CoNiCu2(11-20) slab in R-3m, slab thickness = 7.4 Å; optB88-vdW; theoretical band gap 0.00 eV
Mo5B2As in I4/mcm; r2SCAN+SOC; volume 12.8 Å³ per atom
Te2O3F2 in P-1, P substituting for O (site 3 of 3), 1 in 12; r2SCAN+D3(BJ); net spin moment of the cell 1 μB; largest spin moment on one atom 0.554 μB
ScNi4Au in F-43m; r2SCAN; lattice constant a 6.755 Å; density 10.27 g/cm³; mean distance to the nearest neighbour 2.521 Å; mean distance from Ni to its 6 nearest neighbours 2.388 Å [measured: a = 6.828 Å (MgSnCu4 type, X-ray powder diffraction)]